DFT results

The (100) surface of SrAu2Zn2 (space group P4/nmm) (4.5 Å film) was studied in DFT (r2SCAN), where its WF equals 3.6 eV.
Within DFT-PBEsol, a (101)-oriented surface of tetragonal FeIr4Zn (space group P4/mmm) (t_film = 10.5 Å) (remark: not the ground state) is found to have a WF of 5.0 eV.